crystal & case & functional & remark & core-level In 3d binding-energy shift (relative to its element's mean in the defect-free film) [eV] \\
\hline
amorphous mixed oxide of indium, gallium and zinc in the atomic proportions 2:2:1 & In atom (neighbours O at 2.02, 2.07, 2.09, 2.23 and 2.37 Å; nearest metal Ga at 3.28 Å; 2.66 Å from the defect) at interstitial H (charge +1; as a hydroxyl; nearest metals Ga at 2.4 Å, In at 2.6 Å, In at 2.7 Å, In at 3.0 Å and Ga at 3.3 Å) & r2SCAN ΔSCF & not checked against measurements; a learned potential made the glass; includes a lasting rearrangement of the glass; without the cell's charged background, about 0.2 eV higher per unit of positive charge & 0.39 \\
amorphous InGaZnO4 (cooled at 270 K/ps) & In atom (with a share of the trapped electrons; neighbours O at 2.09, 2.16, 2.18 and 2.19 Å; nearest metal Ga at 2.88 Å; 1.9 Å from the defect) at an O vacancy (charge 0; the missing O was bonded to 2 In, 1 Ga and 1 Zn; nearest metals Ga at 1.6 Å, In at 1.9 Å, Zn at 2.0 Å, In at 2.3 Å and In at 3.6 Å) & HSE06 ΔSCF on r2SCAN geometries & not checked against measurements; a learned potential made the glass & -0.21 \\